First-principles data

C16H16N2O4Zn (P2/c, no. 13) by r2SCAN+rVV10 → elastic modulus c44 6.6 GPa, elastic modulus c55 3.9 GPa, elastic modulus c66 4.1 GPa, elastic modulus c15 -1.4 GPa, elastic modulus c25 0.7 GPa, elastic modulus c35 -2.5 GPa